Q: What does r2SCAN give for CmClF2 (Cmcm)?
A: The total magnetization is 7 μB per formula unit and the μ0M is 1.18 T.

Task: estimate the r2SCAN result for Ca6BiO8 (Fm-3m, cubic).
Answer: μ0M 0.020 T and spin polarisation at the Fermi level 32 %